Simulation summary

r2SCAN meta-GGA predicts that Al at the In position in Ba4In2Zn (I4/mmm, No. 139) (1 of 8 replaced) has an electronic density of states near the Fermi level (within about 0.4 eV) of 0.887 states/eV per atom.

HSE12+SOC gives Ni at the Zn position in Al5TaZn2 (C2/m, No. 12) (25% Ni substitution) an electronic density of states near the Fermi level (within about 0.4 eV) of 0.252 states/eV per atom.